According to r2SCAN+rVV10, Be2AlSbTe2 [Pmmm] has a net magnetic moment μ of 0.0 μ_B/atom.
According to r2SCAN, Y3InS6 (yttrium indium sulfide) [Ia-3, No. 206] has a net magnetic moment μ of 0.0 μ_B/atom.